{"formula": "RbKBa4SbAsO2", "sg": "Pmma", "xc": "r2SCAN+rVV10", "crystallographic density Dx [g/cm3]": 5.01, "energy relative to competing phases [meV per atom]": 45, "atomization energy per atom [eV atom⁻¹]": 3.92}
{"formula": "Ca3GeSe2S2", "sg": "Cm", "xc": "r2SCAN+rVV10", "crystallographic density Dx [g/cm3]": 3.55, "energy relative to competing phases [meV per atom]": 42, "atomization energy per atom [eV atom⁻¹]": 4.63}
{"formula": "Fe4(SeO3)3(SeO4)3", "sg": "P-1", "xc": "r2SCAN+U", "crystallographic density Dx [g/cm3]": 3.35, "energy relative to competing phases [meV per atom]": 33}
{"formula": "Ti16Ru15Cu", "sg": "Fm-3m", "xc": "DFT-r2SCAN", "crystallographic density Dx [g/cm3]": 8.44, "energy relative to competing phases [meV per atom]": 13, "atomization energy per atom [eV atom⁻¹]": 6.20, "density of states at the Fermi level [per eV per atom]": 0.32}
{"formula": "Bi2Mg8O11", "sg": "P2", "xc": "r2SCAN+U", "crystallographic density Dx [g/cm3]": 5.47, "energy relative to competing phases [meV per atom]": 37}
{"formula": "AlPaBr6Cl2", "sg": "Pm", "xc": "DFT-r2SCAN", "crystallographic density Dx [g/cm3]": 3.76, "energy relative to competing phases [meV per atom]": 37, "atomization energy per atom [eV atom⁻¹]": 3.63}
{"formula": "Ce6TaN8", "sg": "Fm-3m", "xc": "DFT-r2SCAN", "crystallographic density Dx [g/cm3]": 7.70, "energy relative to competing phases [meV per atom]": 73, "atomization energy per atom [eV atom⁻¹]": 6.25, "density of states at the Fermi level [per eV per atom]": 0.97}
{"formula": "Re8Al9Ge7H", "sg": "Pm", "case": "no spin", "xc": "DFT-r2SCAN", "crystallographic density Dx [g/cm3]": 10.72, "atomization energy per atom [eV atom⁻¹]": 5.09}
{"formula": "Y4O4TeF2", "sg": "R-3m", "xc": "DFT-r2SCAN", "crystallographic density Dx [g/cm3]": 5.61, "energy relative to competing phases [meV per atom]": 45, "atomization energy per atom [eV atom⁻¹]": 6.63}
{"formula": "CdAl", "sg": "P4/nmm", "xc": "r2SCAN+rVV10", "crystallographic density Dx [g/cm3]": 6.23, "energy relative to competing phases [meV per atom]": 64, "atomization energy per atom [eV atom⁻¹]": 2.47, "density of states at the Fermi level [per eV per atom]": 0.36}
{"formula": "In4As3P", "sg": "P-43m", "xc": "r2SCAN+rVV10", "crystallographic density Dx [g/cm3]": 5.41, "energy relative to competing phases [meV per atom]": 3, "atomization energy per atom [eV atom⁻¹]": 3.27}
{"formula": "CuF3 (copper(III) fluoride)", "sg": "R-3c", "xc": "DFT-r2SCAN", "crystallographic density Dx [g/cm3]": 4.53, "energy relative to competing phases [meV per atom]": -153, "atomization energy per atom [eV atom⁻¹]": 3.30}
{"formula": "LiSr8Cu3(AsO4)7(ClO4)", "sg": "P1", "xc": "r2SCAN+U", "crystallographic density Dx [g/cm3]": 4.05}
{"formula": "NiInO3", "sg": "R3", "xc": "DFT-r2SCAN", "crystallographic density Dx [g/cm3]": 6.81, "atomization energy per atom [eV atom⁻¹]": 4.47}
{"formula": "SrSc8Mg23", "sg": "P4/mmm", "xc": "DFT-r2SCAN", "crystallographic density Dx [g/cm3]": 2.23, "energy relative to competing phases [meV per atom]": 33, "atomization energy per atom [eV atom⁻¹]": 2.30, "density of states at the Fermi level [per eV per atom]": 0.69}
{"formula": "K2LiAg3Sb2S8", "sg": "P-4", "xc": "DFT-r2SCAN", "crystallographic density Dx [g/cm3]": 3.76, "energy relative to competing phases [meV per atom]": 0, "atomization energy per atom [eV atom⁻¹]": 3.16}
{"formula": "CaPb2O2Br2", "sg": "Pnma", "xc": "r2SCAN+rVV10", "crystallographic density Dx [g/cm3]": 6.41, "energy relative to competing phases [meV per atom]": 21, "atomization energy per atom [eV atom⁻¹]": 4.22}
{"formula": "Hg4SnSe6", "sg": "C222", "xc": "r2SCAN+rVV10", "crystallographic density Dx [g/cm3]": 7.25, "energy relative to competing phases [meV per atom]": 29, "atomization energy per atom [eV atom⁻¹]": 2.31}
{"formula": "Ba3SrC6", "sg": "Pm", "xc": "r2SCAN+rVV10", "crystallographic density Dx [g/cm3]": 4.27, "energy relative to competing phases [meV per atom]": 12, "atomization energy per atom [eV atom⁻¹]": 5.64}
{"formula": "FeNiAl2", "sg": "P4/mmm", "xc": "DFT-r2SCAN", "crystallographic density Dx [g/cm3]": 5.88, "energy relative to competing phases [meV per atom]": 14, "atomization energy per atom [eV atom⁻¹]": 4.60, "density of states at the Fermi level [per eV per atom]": 0.35}
{"formula": "PbZn6Ga8Se20", "sg": "I-4", "xc": "r2SCAN+rVV10", "crystallographic density Dx [g/cm3]": 5.38, "energy relative to competing phases [meV per atom]": 38, "atomization energy per atom [eV atom⁻¹]": 3.32}
{"formula": "Y2MgBe2Si2O10", "sg": "P21/c", "xc": "DFT-r2SCAN", "crystallographic density Dx [g/cm3]": 4.16, "energy relative to competing phases [meV per atom]": -18, "atomization energy per atom [eV atom⁻¹]": 6.61}
{"formula": "WN (tungsten mononitride)", "sg": "P63/mmc", "xc": "DFT-r2SCAN", "crystallographic density Dx [g/cm3]": 16.35, "energy relative to competing phases [meV per atom]": 233, "atomization energy per atom [eV atom⁻¹]": 6.63, "density of states at the Fermi level [per eV per atom]": 0.38, "experimental value": "WN (phase not stated): density 15940 kg/m³"}
{"formula": "Cs2HgSnTe4", "sg": "I-42m", "xc": "r2SCAN+rVV10", "crystallographic density Dx [g/cm3]": 5.86, "energy relative to competing phases [meV per atom]": -23, "atomization energy per atom [eV atom⁻¹]": 2.70}